Computed values

Q: What does optB86b-vdW give for a bilayer of α-In2Se3-type In2Te3 (fourfold side down) midway between AbBcA BaAcB and AbBcA CbBaC stacking (sites lettered from the bottom, anions in capitals) (remark: not checked against measurements; rough, as the gap is nearly or fully closed; a layer's own planes slip at some shifts, so it may keep its form only by symmetry; sensitive to the choice of valence shells)?
A: The energy of this stacking minus that of AbBcA BaAcB stacking is 26.86 meV per unit cell and the perpendicular distance between facing atomic planes of neighbouring layers is 3.292 Å.